Computed values

Task: estimate the mBJ result for Mg2CdZn5O8 (space group Pm, No. 6).
Answer: me* 0.38 m₀